BiSbTe2 (space group P3m1), neutral Bi vacancy (site 2 of 3), 36-atom cell, from the pure elements; SevenNet-l3i5+D3(BJ) (machine-learned potential); formation energy 1.13 eV
GaP, v_P× center, phosphorus-rich, 32 atoms/cell; PBEsol; formation energy 3.57 eV